- clean Pt(111) surface, one impact of a neutral 6.8 eV Xe atom, incident at 30° from the normal, on a line that passes 1.18 Å from Pt at the top and 1.58 Å from Pt at the top, slab at 0 K, at the moment of the greatest force on the projectile: PBEsol on r2SCAN geometries (remark: not checked against measurements; one trajectory, not a mean) potential energy (relative to the slab at rest and the projectile far away) 2.92 eV